DFT results

Compound  Space group  Method  d_avg (Tl site to first-shell neighbours) [Å]
Tl2SnSeTe  P21/m  r²SCAN  3.347
monoclinic Ca3Tl4Al2  C2/m, #12  PBEsol  2.972